{"compound": "ScPdP", "space_group": "F-43m", "method": "PET-OMat-S (machine-learned potential)", "polycrystalline longitudinal sound velocity [km s⁻¹]": 5.459, "polycrystalline shear wave velocity [km s⁻¹]": 2.808, "θ_D from the mean sound velocity [K]": 357.0}
{"compound": "BaSrTiSe₄", "space_group": "P2₁/m, monoclinic", "method": "PET-OMat-S (machine-learned potential)", "formation enthalpy [eV/atom]": -1.7}
{"compound": "CuInAu₂Sn₂", "space_group": "R3m, rhombohedral", "method": "r2SCAN", "formation enthalpy [eV/atom]": -0.1}
{"compound": "HfPt₂In", "space_group": "P4/mmm, tetragonal", "method": "PET-MAD-S 1.6 (machine-learned potential)", "remark": "doubtful: it relaxed to a cell whose proportions differ from the given one's by over 8%", "lowest zone-center optical phonon frequency (negative if imaginary) [1/cm]": 64.14}